Calculated properties

[r2SCAN+SOC] monoclinic copper aluminum telluride CuAlTe2 [Pm, No. 6], free carriers (electrons) (remark: The undoped crystal's own electrons and holes change the coefficient by 10 μV/K or more up to 10¹⁸ per cm³ at 900 K, and the second set's often at heavier doping and lower temperature too. Those values hang on the gap, and on giving electrons and holes the same relaxation time. r2SCAN usually makes a gap too narrow. HSE06 gives these bands a gap of 1.30 eV): S at carrier concentration 1e+18 cm⁻³ and T = 600 K = -568 μV K⁻¹, S at carrier concentration 1e+19 cm⁻³ and T = 600 K = -372 μV K⁻¹, S at carrier concentration 1e+20 cm⁻³ and T = 600 K = -189 μV K⁻¹, S at carrier concentration 1e+21 cm⁻³ and T = 600 K = -74 μV K⁻¹
[r2SCAN] hexagonal Cu6GeNbS8 [P63mc, No. 186], calculated at 300 K: phonon frequency at which cumulative κ_lat reaches 50% of the total = 33 1/cm, phonon frequency at which cumulative κ_lat reaches 90% of the total = 52 1/cm
[r2SCAN+SOC] tetradymite-type Bi2TeSe2 (remark: The undoped crystal's own electrons and holes change the coefficient by 10 μV/K or more up to 10¹⁹ per cm³ at 300 K, up to 10²⁰ at 600 K and up to 10²⁰ at 900 K, and the second set's often at heavier doping and lower temperature too. Those values, of which some even have their sign reversed, hang on the gap, and on giving electrons and holes the same relaxation time. r2SCAN usually makes a gap too narrow. HSE06 gives these bands a gap of 0.19 eV): intrinsic electrical conductivity divided by the relaxation time at 300 K = 0.23 ×10¹⁸ per Ω m s, intrinsic electrical conductivity divided by the relaxation time at 600 K = 1.5 ×10¹⁸ per Ω m s, intrinsic electrical conductivity divided by the relaxation time at 900 K = 3.7 ×10¹⁸ per Ω m s
[r2SCAN and r2SCAN+rVV10] monoclinic Ag2SiSe3 [Cc, No. 9] (remark: signs depend on the cell's orientation): lattice-mediated part of the Pockels coefficient r11 = 2.46 pm/V, lattice-mediated part of the Pockels coefficient r21 = -1.33 pm/V, lattice-mediated part of the Pockels coefficient r62 = -0.62 pm/V, lattice-mediated part of the Pockels coefficient r23 = 0.83 pm/V, lattice-mediated part of the Pockels coefficient r42 = 0.55 pm/V, lattice-mediated part of the Pockels coefficient r31 = -0.48 pm/V
[r2SCAN] hexagonal lithium samarium germanide LiSmGe [P-62m, No. 189]: average on-site force constant of Li = 46 N/m, average on-site force constant of Sm = 100 N/m, average on-site force constant of Ge = 91 N/m
[r2SCAN+U and HSE06] rhombohedral manganese iron niobium oxide Mn2FeNbO6 [R3, No. 146]: maximum longitudinal piezoelectric stress coefficient = 2.66 C m⁻², largest longitudinal piezoelectric charge coefficient = 16.8 pC/N, maximum shear piezoelectric coefficient d = 31.3 pC/N, absolute value of the hydrostatic piezoelectric modulus d_h = 10.9 pC/N, largest longitudinal piezoelectric voltage constant = 57.5 mV m/N, largest electromechanical coupling k_t² = 10.7 %
[r2SCAN+U] tetragonal spinel CoMn2O4: Co root mean square displacement (1D RMSD) at 298 K = 0.073 Å, Mn root mean square displacement (1D RMSD) at 298 K = 0.067 Å, O root mean square displacement (1D RMSD) at 298 K = 0.076 Å
[HSE06+SOC] thenardite (Na2SO4), free holes (remark: The holes are so heavy that they may hop rather than move in bands, which the calculation assumes): maximum power factor divided by relaxation time at 300 K = 14 ×10¹⁰ W/(m K² s), maximum power factor divided by relaxation time at 600 K = 16 ×10¹⁰ W/(m K² s), maximum power factor divided by relaxation time at 900 K = 15 ×10¹⁰ W/(m K² s)